{"compound": "YNi2Zn4(001) surface", "space_group": "P42/mnm", "system": "4.0 Å film", "method": "MACE-MPA-0 (machine-learned potential)", "surface formation energy [J m⁻²]": 1.23}
{"compound": "RhNbO4", "space_group": "P2/c", "system": "(001) surface, 7.7 Å film", "method": "vdW-DF-cx", "remark": "doubtful: it includes the strain energy of another functional's geometry", "surface formation energy [J m⁻²]": 1.84}
{"compound": "HfCu2(10-11) surface", "space_group": "P6/mmm", "system": "6.7 Å film", "method": "optB86b-vdW", "remark": "doubtful: it includes the strain energy of another functional's geometry", "surface formation energy [J m⁻²]": 1.94}
{"compound": "Nb2W6Mo3(110) surface", "space_group": "C2/m", "system": "8.8 Å film", "method": "HSE06", "remark": "doubtful: it includes the strain energy of another functional's geometry", "surface formation energy [J m⁻²]": 3.56}
{"compound": "Mo4Cr5", "space_group": "I4/mmm", "system": "(110) surface, 6.3 Å film", "method": "r2SCAN", "surface formation energy [J m⁻²]": 2.99}
{"compound": "L12 NbIr3(311) surface", "system": "5.9 Å film", "method": "PET-MAD-S 1.6 (machine-learned potential)", "surface formation energy [J m⁻²]": 3.43}
{"compound": "Pb4Se3Te(100) surface", "space_group": "P21/m", "system": "10.1 Å film", "method": "r2SCAN", "remark": "doubtful: the cells may differ in a second way, such as a distortion that only some of them made, so their differences needn't come from the stated change", "surface formation energy [J m⁻²]": 0.32}
{"compound": "Au2InSn(11-20) surface", "space_group": "R3m", "system": "4.0 Å film", "method": "HSE06", "remark": "doubtful: it includes the strain energy of another functional's geometry", "surface formation energy [J m⁻²]": 0.55}
{"compound": "SnF3(001) surface", "space_group": "Fm-3m", "system": "13.0 Å film", "method": "HSE06", "surface formation energy [J m⁻²]": 0.13}
{"compound": "NiCuAl(110) surface", "space_group": "I4mm", "system": "6.2 Å film", "method": "PBEsol", "surface formation energy [J m⁻²]": 1.63}
{"compound": "Ti4CN3(010) surface", "space_group": "P2/c", "system": "12.0 Å film", "method": "r2SCAN+D3(BJ)", "remark": "doubtful: it includes the strain energy of another functional's geometry", "surface formation energy [J m⁻²]": 3.48}
{"compound": "Rb4KI5(110) surface", "space_group": "I4/mmm", "system": "14.5 Å film", "method": "r2SCAN+SOC", "remark": "doubtful: it includes the strain energy of another functional's geometry", "surface formation energy [J m⁻²]": 0.10}
{"compound": "MgAg2Cu", "space_group": "I-4m2", "system": "(100) surface, 7.9 Å film", "method": "LDA", "remark": "doubtful: it includes the strain energy of another functional's geometry", "surface formation energy [J m⁻²]": 1.28}
{"compound": "PtB(100) surface", "space_group": "I4/mmm", "system": "9.5 Å film", "method": "PBEsol", "surface formation energy [J m⁻²]": 2.23}
{"compound": "TiTaSi(101) surface", "space_group": "P4/nmm", "system": "9.6 Å film", "method": "PBEsol", "surface formation energy [J m⁻²]": 2.96}
{"compound": "Ru4NiAl5(110) surface", "space_group": "P4/mmm", "system": "8.4 Å film", "method": "r2SCAN", "surface formation energy [J m⁻²]": 2.33}
{"compound": "SrCaInN(001) surface", "space_group": "Cmcm", "system": "14.8 Å film", "method": "r2SCAN", "surface formation energy [J m⁻²]": 0.66}
{"compound": "Zr4NbPd3(110) surface", "space_group": "P4/mmm", "system": "4.8 Å film", "method": "HSEsol", "remark": "doubtful: it includes the strain energy of another functional's geometry", "surface formation energy [J m⁻²]": 1.74}
{"compound": "Sc4GeTe4(110) surface", "space_group": "C2/m", "system": "15.1 Å film", "method": "LDA", "remark": "doubtful: it includes the strain energy of another functional's geometry", "surface formation energy [J m⁻²]": 1.14}
{"compound": "LaPdNiSb2(100) surface", "space_group": "P4/nmm", "system": "6.8 Å film", "method": "PBEsol", "surface formation energy [J m⁻²]": 1.01}
{"compound": "TlSe-type TlS(100) surface", "system": "3.8 Å film", "method": "LDA", "remark": "doubtful: it includes the strain energy of another functional's geometry", "surface formation energy [J m⁻²]": 0.35}
{"compound": "YNiGa2(001) surface", "space_group": "Cmcm", "system": "6.6 Å film", "method": "PBEsol", "surface formation energy [J m⁻²]": 1.67}
{"compound": "Nb4SbSe8(001) surface", "space_group": "F-43m", "system": "10.6 Å film", "method": "PET-MAD-S 1.6 (machine-learned potential)", "surface formation energy [J m⁻²]": 0.23}
{"compound": "TiGa2F8(010) surface", "space_group": "C2/m", "system": "10.3 Å film", "method": "r2SCAN+SOC", "remark": "doubtful: it includes the strain energy of another functional's geometry", "surface formation energy [J m⁻²]": 0.41}